First-principles data

According to DFT-r2SCAN, a neutral As vacancy (next to 1 Ga and 3 In) in In2GaAlAs4 [R3m] (32-atom cell, from the pure elements) (remark: doubtful) has a defect formation energy of 2.6 eV.